At the r2SCAN meta-GGA level, an O vacancy filled by one H in amorphous In-Ga-Zn oxide, In:Ga:Zn atomic ratio 4:2:3 (E_F = E_C, with ½O2 and ½H2 as reference states) (remark: a learned potential made the glass; not checked against measurements; some of its traps are shallow in r2SCAN, and may ionise in a larger cell) shows a σ of the defect formation energy E^f over all sampled sites for q = -1 of 0.46 eV.
According to B2GP-PLYP-D3(BJ)//ωB97X-D3(BJ), the gas-phase dissociative electron attachment e⁻ + MoMe3 → MoMe2⁻ + CH3 (remark: not checked against measurements; a ground state's spin is unsure) has an E_th (thermochemical, 0 K) of 2.01 eV.
According to CCSD(T)//ωB97X-D3(BJ), the gas-phase dissociative ionization e⁻ + SeMe(SMe) → SeMe⁺ + SMe + 2 e⁻ (remark: not checked against measurements) has an E_th (thermochemical, 0 K) of 11.23 eV.
According to DFT-LDA, t-phase ZrO2 (P42/nmc) with 6.25% Sc (cation-site basis) and 1.56% compensating O vacancies (O-site basis) (epitaxially strained to the (001) plane of the polar phase at 0% biaxial strain, in its own lowest-energy orientation, single Zr30Sc2O63 SQS) (remark: not checked against measurements) has an average ion-clamped dielectric constant ε_∞ of 5.50.
According to DD-r²SCAN, a Cd–vacancy defect pair (CdGa–VN) in gallium nitride (spin-polarized, total moment 1 μB at charge state +1 and 0 μB at charge state 0) (remark: one charge is never the lowest (negative U)) has a (0/+1) CTL above the VBM of 0.85 eV and a (0/+1) CTL below the CBM of 2.84 eV.
According to DFT-LDA, a 4-layer stack of BN in Ab Ca Bc Cb stacking (stacking order: bottom → top, anions: uppercase) (remark: not checked against measurements) has a V_2 − V_1 (mean electrostatic potential at each layer's atoms, layers numbered from the bottom) of -131.1 mV, a V_3 − V_2 (mean electrostatic potential at each layer's atoms, layers numbered from the bottom) of -145.5 mV and a V_4 − V_3 (mean electrostatic potential at each layer's atoms, layers numbered from the bottom) of -19.6 mV.
At the ωB97M-V//ωB97X-D3(BJ) level, the abstraction reaction SiHCl3 + SiCl3 → SiHCl2 + SiCl4 in the gas phase (remark: this method missed its lab check on activation energies) shows a ΔH‡(298 K) relative to separated reactants on the doublet surface of 75.1 kJ/mol.
According to B2GP-PLYP-D3(BJ)//ωB97X-D3(BJ), electron-impact cracking of GeH3(NCO) gas to GeH2(NCO)⁺ + H + 2e⁻ (remark: not checked against measurements) has an E_th (thermochemical, 0 K) of 11.21 eV.
According to ωB97M-V//ωB97X-D3(BJ), the gas-phase dissociation TaOCl⁺ → TaCl⁺ + O (remark: not checked against measurements) has a 0 K dissociation energy of 7.34 eV.
According to r²SCAN-D4//ωB97X-D3(BJ), the gas-phase dissociative electron attachment e⁻ + BBr3(PMe3) → BBr2(PMe3)⁻ + Br (remark: not checked against measurements) has an E_th (thermochemical, 0 K) of 3.46 eV.
At the DFT-LDA level, wurtzite AlN co-doped with Zn (6.25% of cation sites) and W (2.08% of cation sites) (no applied stress, one quasirandom Al44Zn3WN48 supercell, single-domain homogeneous reversal by way of the h-BN-type structure) (remark: the same calculation in r2SCAN+rVV10 missed its lab check; real films switch at far lower fields) shows a homogeneous-switching coercive field from the path's steepest slope, forward of 24.3 MV/cm and an intrinsic E_c from the steepest slope of the path (backward) of 25.2 MV/cm.
According to ωB97M-V/C-PCM//B3LYP-D4, the aqueous cleavage of the Si-O bond of Si(NH2)2(OH)-OSiH3 (a cluster model of silicon oxynitride) by OH⁻ (3 further explicit waters, etchant at 1 mol/L, associative path) (remark: this method missed its lab check) has an activation free energy at 25 °C (largest rise from the reactants or any earlier minimum) of 49.4 kJ/mol and a common logarithm of the transition-state theory (TST) rate per bond per second in 1 molar etchant at 25 °C of 4.1.
At the TASK on r²SCAN geometries level, SnO2 (P42/mnm) with Ce on 2.08% of the Sn sites (5.7×10²⁰ cm⁻³) (periodic array of neutral dopants, at the undoped r2SCAN lattice, no spin-orbit coupling) (remark: not checked against measurements) shows a host-core-aligned shift of the valence band maximum (VBM) with doping of -0.006 eV, a spectral weight P_Km(k) of the valence band edge state of 99 %, a Ce contribution to the valence band maximum of 0.0 %, a dopant-induced CB edge shift (host-core reference) of 0.122 eV, an unfolded weight at the conduction band edge E_c of 95 % and a projection of the CBM state onto Ce of 0.1 %.
At the scalar-relativistic LDA level, an isolated neutral Nb–La atom pair (lowest-lying state found, measured from the free-atom dissociation limit) (remark: not checked against measurements) shows an E_int at R = 1.4 Å of 40.65 eV, an E_int at R = 1.5 Å of 23.52 eV, an E_int at R = 1.6 Å of 12.34 eV, an E_int at R = 1.8 Å of 0.520 eV, an E_int at R = 2 Å of -3.764 eV and an E_int at R = 2.2 Å of -4.734 eV.
According to transition-state theory on RPBE//r²SCAN+rVV10, the etch step *CuBr + *Br → CuBr2(g) (the Cu is an adatom, and takes Br from the terrace) on Cu(111) at a terrace loading of 1.1 Br/nm² (cell area 0.88 nm²) (remark: not checked against measurements; a higher saddle may lie on the way; the products lie above the transition state) has a log10[k(25 °C)/s⁻¹] for crossing the barrier of 11.1, a log10[k(250 °C)/s⁻¹] for crossing the barrier of 11.7 and a log10[k(600 °C)/s⁻¹] for crossing the barrier of 12.0.
At the PBE0-D3(BJ)//ωB97X-D3(BJ) level, the unimolecular decomposition of CHBrI(g) to CHBr(g) and I(g) (remark: not checked against measurements; a ground state's spin is unsure) shows an energy required to break the bond at T = 0 K of 2.69 eV.
According to LAK on r²SCAN geometries, an O atom (neighbours Ga at 1.80 Å (which has 3 O), Ga at 1.88 Å (5 O), Zn at 2.05 Å (4 O); 1.83 Å from the defect) at an O vacancy (charge +1; the missing O was bonded to 1 In, 1 Ga and 1 Zn; nearest metals Zn at 2.1 Å, In at 2.4 Å, Ga at 2.4 Å, Ga at 2.6 Å and Zn at 3.2 Å) in a-In–Ga–Zn–O with cation ratio In:Ga:Zn = 3:2:1 (remark: a learned potential made the glass; this form is never the stable one in HSE06) has a s-channel spin population in the atom's projector augmented-wave sphere of 0.005 electrons and a p contribution to the atom's net spin in its projector augmented-wave (PAW) sphere of 0.068 electrons.
At the r2SCAN meta-GGA level, an O atom (bonded to 4 Zn; 3.05 Å from the defect) at an O vacancy (charge +2; the missing O was bonded to 4 Zn; nearest metals Zn at 2.1 Å, Zn at 2.3 Å, Zn at 2.3 Å, Zn at 2.4 Å and Zn at 2.9 Å) in amorphous gallium zinc oxide with an atomic Ga:Zn ratio of 1:5 (remark: not checked against measurements; a learned potential made the glass; without the cell's charged background, about 0.2 eV higher per unit of positive charge; with the core hole its sign may differ) shows a ΔE_B(O 1s, initial state) with respect to the pristine-film O average of 0.27 eV and an initial-state ΔBE(O 1s) vs. the same atom without the defect of -0.14 eV.
At the harmonic transition-state theory on optB88-vdW//rev-vdW-DF2 level, the reaction of adsorbed Al(CH3CH(CH2)CH3)2 with adsorbed NiCl2 to give adsorbed Al(CH3CH(CH2)CH3)2Cl and NiCl on the Al/Ni-terminated (110) surface of NiAl (remark: the same calculation in rev-vdW-DF2 missed its lab check on barriers; the saddle has no imaginary mode on a rigid slab) shows a log10 of the forward rate coefficient in s⁻¹ per surface site at 200 °C, for unit coverages of the reactants of 7.9, a log10 of the forward rate coefficient in s⁻¹ per surface site at 300 °C, for unit coverages of the reactants of 8.7, a log10 of the forward rate coefficient in s⁻¹ per surface site at 400 °C, for unit coverages of the reactants of 9.2 and a log₁₀(k_−1/s⁻¹), reverse step, per site with θ = 1 for each reacting adsorbate, T = 300 °C of 8.6.
According to r²SCAN+rVV10, one H2 molecule in amorphous phase of ZrO2 (at the saddle point of the hop through one cell's limiting aperture, a ring window of 4 Zr and 4 O atoms, centered 1.55 Å from the closest atom of the undeformed glass, nearest contact H–O 1.33 Å) (remark: a learned potential made the glass; for the intact gas, which may also react with the glass) has a molecular Bader charge of -0.02 e, a molecular bond length d of 0.829 Å, a greatest distance moved by any atom of the glass of 0.68 Å and a strain energy stored in the glass of 0.98 eV.
According to B3LYP-D4/C-PCM with 12 explicit outer waters, [WO2F3(OH)]2− in water (singlet state, octahedral geometry) has a mean W–F bond distance of 2.025 Å, an average W–O(oxo) bond length of 1.768 Å, an average tungsten–hydroxide bond distance of 1.916 Å, a total number of HBs donated to the outer solvating waters of 1 and a number of solute–outer water hydrogen bonds with the solute as acceptor of 7.
According to r²SCAN+rVV10, an unsupported monoclinic θ-Al2O3(001) film (C2/m, 6 cation layers) (hkl for a 11.8 × 2.9 × 5.6 Å cell, ε_biax = -2%, bare) (remark: not checked against measurements; the k-mesh can miss a band edge) has an electron affinity from the bulk CBM, averaged over both surfaces of 1.40 eV.
According to ωB97M-V//ωB97X-D3(BJ), the dissociative attachment process e + ZnFCl → Cl + ZnF⁻ in the gas phase (remark: not checked against measurements) has an E_th (thermochemical, 0 K) of 2.42 eV.
According to LDA on r²SCAN+rVV10 geometries, a free-standing (100) slab of tetragonal (P42/nmc) HfO2 with 8 cation layers (1 adsorbed NH3 per face per 37 Å² surface unit cell, indices based on a 3.6 × 3.6 × 5.2 Å unit cell) (remark: not checked against measurements) has a bulk energy difference ΔE, parent phase minus monoclinic (P21/c) phase of 114.6 meV per cation.
At the r2SCAN meta-GGA level, a Zn atom (bonded to 4 O and 1 H; to 5 O without the defect; 1.70 Å from the defect) at interstitial H (charge -1; as H on metal; nearest metals Ga at 1.7 Å, Zn at 1.7 Å, Zn at 2.8 Å, Ga at 3.1 Å and Zn at 3.2 Å) in InGaZnO4 (amorphous) (remark: not checked against measurements; a learned potential made the glass; usually not the lowest form at this charge; without the cell's charged background, about 0.2 eV higher per unit of positive charge; with the core hole its sign may differ) shows a ΔE_B(Zn 1s, initial state) with respect to the pristine-film Zn average of 0.08 eV and an initial-state ΔBE(Zn 1s) vs. the same atom without the defect of 0.00 eV.
At the DFT-LDA level, Pca2₁ Hf0.5Zr0.5O2 with 3.12% Zn on cation sites, compensated by vacancies on 1.56% of O sites ((001) film, -2% biaxial strain, Zr16Hf15ZnO63 SQS cell, single domain, axis 1 = long axis, axis 3 ∥ P (fluorite reference)) (remark: not checked against measurements) shows an elastic stiffness constant C44 of 84 GPa, an elastic stiffness constant C55 of 94 GPa and an elastic stiffness constant C66 of 138 GPa.
At the ωB97M-V//ωB97X-D3(BJ) level, the gas-phase dissociation HfH2Cl⁻ → HfHCl + H⁻ (remark: not checked against measurements; spin-contaminated) shows a 0 K dissociation energy of 3.11 eV.
According to DFT (PBEsol), Pca21-phase HfO2 doped with 3.12% Gd and 3.12% Sc (cation-site basis) and containing 1.56% compensating O vacancies (O-site basis) (cell and ions relaxed to zero stress, single Hf30GdScO63 SQS cell, single-domain state, 1 along the long axis, 3 along P measured from the fluorite phase) (remark: not checked against measurements) has an elastic stiffness constant C11 of 373 GPa, an elastic stiffness constant C22 of 382 GPa, an elastic stiffness constant C33 of 381 GPa, an elastic stiffness constant C23 of 130 GPa, an elastic stiffness constant C13 of 118 GPa and an elastic stiffness constant C12 of 150 GPa.
At the r2SCAN meta-GGA level, the (302)[010] STGB in rutile TiO2 (remark: not checked against measurements) shows a work of separation of the perfect crystal along the grain boundary planes of 3.31 J/m^2.
At the a collision-limit estimate on ωB97M-V//PBE0-D3(BJ) level, the gas-phase reaction SiH(NMe2)3 → Si(NMe2)3 + H (remark: not checked against measurements) shows a log10 of an upper bound on the high-pressure rate constant in s⁻¹ at 200 °C of -26.8, a log10 of an upper bound on the high-pressure rate constant in s⁻¹ at 300 °C of -19.1 and a log10 of an upper bound on the high-pressure rate constant in s⁻¹ at 400 °C of -13.6.
At the RPBE//rev-vdW-DF2 level, the (10-12) surface plane of WAl5 in P6322 (outer planes as cut: AlW/Al2/Al2/Al2 at depths of 0.0/0.5/1.0/1.5 Å) (remark: not checked against measurements) shows a surface energy σ (at mid-range chemical potentials) of 1.93 J/m^2.
At the HISS level, nitrogen incorporated in place of oxygen in an amorphous In-Zn-O network (In-to-Zn ratio of 1 to 5) (O site initially coordinated by four Zn (1.95, 1.96, 1.96, 2.01 Å), Fermi level at the CBM, chemical potentials from ½N2 and ½O2) (remark: a learned potential made the glass; not checked against measurements, and a related check on crystals missed; a single hole may be bound too weakly; one site in one model) shows an energy required to form the defect in charge state 0 of 5.03 eV.